Compound & Space group & System & Method & Remark & Result \\
\hline
(001)-oriented yttrium nitride surface & Fm$\bar{3}$m & 7.2 Å film & GGA-PBEsol & - & ionization energy 3.17 eV \\
(010)-oriented lead telluride surface & P6$_3$/mmc & 15.5 Å film & optB86b-vdW & doubtful: it includes the strain energy of another functional's geometry & surface energy 0.43 J m-2 \\
Ga2SeS & P3m1 & sheet, 1 layer & LDA & - & theoretical minimum direct band gap 2.202 eV \\
K$_2$PtC$_2$ (potassium platinum carbide) & P$\bar{3}$m1 & (11$\bar{2}$0) surface, 7.8 Å film & r²SCAN & - & ionization energy 2.63 eV \\